Simulation summary

DD-PBE0 on HSE06 geometries run on GaN (gallium(III) nitride), N–P defect pair (Nᵢ–P_N), charge 0, spin 1/2, about Cs symmetry, nucleus: Ga with 4 N at 1.91 to 1.96 Å, 4.7 Å from the atom with the most spin, mean of 2 alike (remark: the isotropic part lacks core polarization) finished: isotropic ⁶⁹Ga hyperfine coupling a = 25.4 MHz, axial ⁶⁹Ga hyperfine coupling b (A∥ = a + 2b) = 2.23 MHz